Calculated properties

crystal; symmetry; system; theory; result
Ti7Pd11In2; #123; -; r²SCAN; ΔEf -0.58 eV atom⁻¹
Ti2Fe2Os2AlSb(112); #115; spin polarisation off; r²SCAN; WF 4.45 eV
KP4N7; Pnma; -; HSE06; calculated bandgap energy 5.37 eV
IrOsSbTeS2; P21; neutral Te vacancy, Te-rich; r2SCAN+rVV10; ΔEf 4.64 eV